Calculated properties

1. tetragonal Sn4Pt3IrCa2 [P-4m2], 193Ir Mössbauer parameters: DFT (r2SCAN) Ir quadrupole splitting -0.67 mm/s, zz component of the Ir electric-field-gradient tensor in its principal axis system -4.38 ×10²¹ V/m², asymmetry parameter of the electric field gradient at Ir 0.00
2. orthorhombic PtIrVTa [Pmmm], 193Ir Mössbauer parameters: DFT (r2SCAN) Ir quadrupole splitting -1.20 mm/s, zz component of the Ir electric-field-gradient tensor in its principal axis system -7.77 ×10²¹ V/m², asymmetry parameter of the electric field gradient at Ir 0.04
3. rhombohedral Au2Ca4Ge [R-3m], 197Au Mössbauer parameters: DFT (r2SCAN) Au quadrupole splitting -0.29 mm/s, zz component of the Au electric-field-gradient tensor in its principal axis system -2.69 ×10²¹ V/m², asymmetry parameter of the electric field gradient at Au 0.00
4. orthorhombic In2ZnAu [Amm2], 197Au Mössbauer parameters: DFT (r2SCAN) Au quadrupole splitting 1.46 mm/s, zz component of the Au electric-field-gradient tensor in its principal axis system 13.7 ×10²¹ V/m², asymmetry parameter of the electric field gradient at Au 0.25